{"formula": "yttrium indium nitride YInN₂", "sg": "C2/m, #12", "xc": "PET-OMAD-S (machine-learned potential)", "polycrystalline shear modulus in the Voigt-Reuss-Hill approximation [GPa]": 93.62, "E_Hill [GPa]": 236.2, "Poisson's ratio (Hill)": 0.262, "polycrystalline longitudinal elastic wave velocity v_l [km s⁻¹]": 6.377, "polycrystalline transverse sound velocity [km s⁻¹]": 3.624, "Debye temperature Θ_D from the average sound velocity [K]": 503.8}
{"formula": "Li₂HgBi intermetallic", "sg": "F4̄3m, #216", "case": "keeping the Li₂AuBi lattice", "xc": "AM05", "density of states within about 0.2 eV of the Fermi energy [states/eV per atom]": 0.517, "avg. Fermi velocity v_F [10⁵ m/s]": 5.859}
{"formula": "tin platinum sulfide SnPt₂S₆", "sg": "P3̄1m, #162", "case": "biaxially strained by -1% in the (0001) plane", "xc": "PBE+D3(BJ)", "calculated band gap E_g [eV]": 1.08}
{"formula": "Ni₂AsBr", "sg": "P6̄m2, #187", "case": "at a pressure of 10 GPa", "xc": "DFT (PBE)", "density of states within about 0.2 eV of the Fermi energy [states/eV per atom]": 0.542, "avg. Fermi velocity v_F [10⁵ m/s]": 4.232}
{"formula": "europium osmium antimonide EuOs₄Sb₁₂", "sg": "Im3̄, #204", "xc": "PBE+U", "formation energy per atom [eV per atom]": -0.15}
{"formula": "CaAgGe", "sg": "P-62m", "case": "+1% biaxial strain in the (0001) plane", "xc": "r2SCAN meta-GGA", "mean atomic volume [Å³/atom]": 21.7}
{"formula": "Cs₂Sn₄Cl₅Br₅", "sg": "Cm, #8", "xc": "DFT (PBE)", "effective mass of electrons [m_0]": 0.64}
{"formula": "gold phosphide Au₂P", "sg": "Fd3̄m, #227", "xc": "PET-OMat-S (machine-learned potential)", "remark": "without LO-TO splitting", "highest-frequency Γ mode without LO–TO splitting [1/cm]": 231}